Simulation summary

Crystal & Case & Method & Remark & ΔE$_B$(Zn 1s, initial state) with respect to the pristine-film Zn average [eV] & Initial-state chemical shift of the Zn 1s XPS binding energy from the same atom's defect-free value [eV] \\
\hline
amorphous In-Zn oxide (In:Zn = 1:3) & Zn atom (bonded to 4 O and 1 H; to 4 O without the defect; 1.81 Å from the defect) at an O vacancy holding two H (charge 0; as two H on metals; the missing O was bonded to 1 In and 3 Zn; nearest metals In at 2.0 Å, Zn at 2.1 Å, Zn at 2.1 Å, Zn at 2.3 Å and In at 3.3 Å) & r2SCAN & not checked against measurements; a learned potential made the glass; with the core hole its sign may differ & 0.37 & -0.37 \\
amorphous In-Zn oxide (In:Zn = 1:2) & Zn atom (bonded to 4 O; 2.77 Å from the defect) at interstitial H (charge -1; as a hydroxyl; nearest metals Zn at 2.5 Å, Zn at 2.6 Å, Zn at 2.7 Å, Zn at 2.8 Å and Zn at 2.9 Å) & r2SCAN & not checked against measurements; a learned potential made the glass; it may ionize in a larger cell; metals trap two of the electrons, and in HSE06 such forms are almost never as stable as charge +1; includes a lasting rearrangement of the glass; without the cell's charged background, about 0.2 eV higher per unit of positive charge; with the core hole its sign may differ & -0.19 & -0.46 \\
amorphous multicomponent oxide with In, Ga and Zn cations in a mole ratio of 2:1:3 & Zn atom (bonded to 5 O; 3.90 Å from the defect) at an O vacancy holding two H (charge 0; as two H on metals; the missing O was bonded to 3 In and 1 Zn; nearest metals In at 2.0 Å, Zn at 2.3 Å, In at 2.5 Å, In at 2.5 Å and Zn at 2.6 Å) & r2SCAN & not checked against measurements; a learned potential made the glass; with the core hole its sign may differ & -0.71 & -0.14 \\
amorphous gallium-zinc oxide (1:2 Ga:Zn) & Zn atom (neighbours O at 1.97, 2.02, 2.03 and 2.10 Å; nearest metal Ga at 2.86 Å; 3.79 Å from the defect) at an O vacancy (charge +2; the missing O was bonded to 1 Ga and 3 Zn; nearest metals Ga at 2.1 Å, Zn at 2.4 Å, Zn at 2.4 Å, Zn at 2.6 Å and Zn at 3.3 Å) & r2SCAN & not checked against measurements; a learned potential made the glass; includes a lasting rearrangement of the glass; without the cell's charged background, about 0.2 eV higher per unit of positive charge; with the core hole its sign may differ & 0.21 & -0.74 \\
amorphous multicomponent oxide with In, Ga and Zn cations in a mole ratio of 1:3:6 & Zn atom (bonded to 4 O; to 5 O without the defect; 2.76 Å from the defect) at an O vacancy (charge +2; the missing O was bonded to 1 Ga and 3 Zn; nearest metals Zn at 2.0 Å, Zn at 2.0 Å, Ga at 2.2 Å, Zn at 2.8 Å and Ga at 3.0 Å) & r2SCAN & not checked against measurements; a learned potential made the glass; includes a lasting rearrangement of the glass; without the cell's charged background, about 0.2 eV higher per unit of positive charge; with the core hole its sign may differ & 0.60 & 0.33 \\
amorphous Ga-Zn oxide (Ga:Zn = 1:1) & Zn atom (with a share of the trapped electrons; neighbours O at 1.88, 2.09 and 2.23 Å; nearest metal Ga at 2.34 Å; 1.87 Å from the defect) at an O vacancy (charge 0; the missing O was bonded to 2 Ga and 1 Zn; nearest metals Ga at 1.4 Å, Zn at 1.9 Å, Ga at 2.0 Å, Ga at 3.3 Å and Ga at 3.4 Å) & r2SCAN & not checked against measurements; a learned potential made the glass; with the core hole its sign may differ & 0.38 & 0.34 \\